DFT results

Calculations on SnO2 [P3221] with HSE06+D3(BJ) yield a calculated largest gap near E$_F$ of 3.481 eV and a calculated HOMO-LUMO gap of 3.481 eV. In experiments on SnO2 (phase not stated), the band gap is 3.6 eV (macroscopic bulk).

Calculations on an As-on-Se substitution in trigonal ZrSeTe [P$\bar{3}$m1] (sublattice concentration 1/8) with PBE+D3(BJ) yield a D(E) averaged from about 0.4 eV below to about 0.4 eV above E$_F$ of 0.280 states/eV per atom.

With r2SCAN, we obtain for Cd3Hg3S3TeSe2 [P31m] a mixing energy relative to CdHgSSe and CdHgSTe in the P3m1 structure of -0.933 meV atom⁻¹.

Calculations on the (0001) surface of corundum-type In2O3 [R-3c] (9.8 Å film) with PBE yield a surface energy per unit area of 1.0 J/m².

Calculations on a Se-on-P substitution in hexagonal lithium phosphide [P6$_3$/mmc] (sublattice concentration 1/6) with PBE (remark: doubtful) yield an energy of substitution of -0.3 eV.

With PBE, we obtain for monoclinic NiCu$_2$Al$_3$ [P2/m] an a-axis length of 5.113 Å, a length of lattice vector b of 4.152 Å and a lattice parameter c of 7.262 Å.

With PBE, we obtain for the (11$\bar{2}$0) rhombohedral copper chromium disulfide surface [R3m] (6.9 Å thick film) a largest on-site spin moment of 2.811 μB.

With PBE, we obtain for a neutral Li interstitial defect in trigonal GeSi$_5$ [P3m1] (supercell size: 24 atoms) a largest displacement of a host atom of 0.091 Å.

With PBE, we obtain for cubic AuLiZn$_2$ [Fm$\bar{3}$m] an a-axis length of 6.217 Å.

With r2SCAN, we obtain for trigonal W$_3$Mo$_5$N$_8$ [P3m1] a D(E) averaged from about 0.4 eV below to about 0.4 eV above E$_F$ of 0.352 states/eV per atom.

With r2SCAN, we obtain for the (010) monoclinic TiHf$_2$NbC$_4$ surface [C2/m] (4.8 Å thick film) (remark: doubtful: it includes the strain energy of another functional's geometry) a surface energy per unit area of 3.8 J/m².

With MACE-MPA-0 (machine-learned potential), we obtain for a neutral O vacancy (site 2 of 8) in CdZnAl4O8 [Cm] (28-atom cell, from the pure elements) a formation energy E$_f$ of 5.6 eV.